First-principles data

compound & system & functional & remark & distance d between the Ge at the site of attack and the leaving Ge [Å] & distance between the attacked Ge and the O of the molecule [Å] & distance between the O of the molecule and the transferred H [Å] & distance between the leaving-group germanium and the transferring hydrogen [Å] \\
\hline
amorphous GeSe & reaction Ge-Ge + CH3OH → Ge-OCH3 + H-Ge of one molecule with one Ge-Ge bond, at one 2.55 Å bond picked for a low transition state, with the attacked Ge bonded to 1 Se and 3 Ge, and the leaving Ge to 3 Se and 1 Ge at angles of 110°, 110° and 127° to the bond, with the molecule beside it, before it reacts & r2SCAN+rVV10 & a learned potential made the glass; other bonds change too & 2.60 & 3.50 & 1.00 & 2.77 \\